First-principles data

1. orthorhombic BaCaGa₄O₈ (space group Imm2), pressure: 15 GPa: r²SCAN+D3(BJ)-ATM mean electronic relative permittivity 3.412, long-wavelength refractive index (mean over directions) 1.847
2. Cs2SrPb2Se4 (space group C2/m), -0.5% biaxial strain in the (001) plane: DFT-PBEsol (remark: doubtful) mean electronic relative permittivity 6.322, long-wavelength refractive index (mean over directions) 2.514
3. monoclinic Na₂CdSTe (space group Cm): DFT-r2SCAN mean electronic relative permittivity 5.300, long-wavelength refractive index (mean over directions) 2.302
4. Na3VO8 (space group I-42m): DFT-PBEsol (remark: doubtful) mean electronic relative permittivity 3.203, long-wavelength refractive index (mean over directions) 1.790
5. orthorhombic MgCd₃SeTeS₂ (space group Amm2): DFT-PBEsol (remark: doubtful: two programs disagree under PBEsol) mean electronic relative permittivity 7.158, long-wavelength refractive index (mean over directions) 2.675
6. tetragonal Sr₂Ca₄GeO₈ (space group I4/mmm): DFT-r2SCAN mean electronic relative permittivity 3.393, long-wavelength refractive index (mean over directions) 1.842, birefringence (extraordinary less ordinary index) 0.007
7. hexagonal RbIF₂ (space group P6₃/mmc): DFT-PBEsol mean electronic relative permittivity 2.416, long-wavelength refractive index (mean over directions) 1.554
8. cubic BaTiF₆ (space group Fm3̄m): DFT-r2SCAN mean electronic relative permittivity 1.964, long-wavelength refractive index (mean over directions) 1.401, birefringence (extraordinary less ordinary index) 0.000
9. trigonal CsScCdF₆ (space group P312): GAM mean electronic relative permittivity 2.080, long-wavelength refractive index (mean over directions) 1.442, birefringence (extraordinary less ordinary index) -0.047
10. monoclinic BaSrScNbO₆ (space group Cm): r²SCAN+D3(BJ)-ATM mean electronic relative permittivity 4.635, long-wavelength refractive index (mean over directions) 2.153
11. trigonal SnC (space group P3m1), +1.6% isotropic strain within the (0001) plane: DFT-r2SCAN (remark: doubtful) mean electronic relative permittivity 9.782, long-wavelength refractive index (mean over directions) 3.128
12. monoclinic ScBiO₃ (space group C2/m): DFT-PBEsol mean electronic relative permittivity 5.837, long-wavelength refractive index (mean over directions) 2.416
13. trigonal BaCaLi₂P₂ (space group P3̄m1): DFT-PBEsol (remark: doubtful) mean electronic relative permittivity 9.216, long-wavelength refractive index (mean over directions) 3.036
14. Rb2TeF4Br2 (space group I4/mmm): DFT-PBEsol mean electronic relative permittivity 3.024, long-wavelength refractive index (mean over directions) 1.739, birefringence (extraordinary less ordinary index) 0.549
15. monoclinic LuScSe₂O₆F₂ (space group Pm): DFT-PBEsol mean electronic relative permittivity 3.332, long-wavelength refractive index (mean over directions) 1.825
16. Pb3GeO6 (space group R-3): DFT-PBEsol (remark: doubtful) mean electronic relative permittivity 9.133, long-wavelength refractive index (mean over directions) 3.022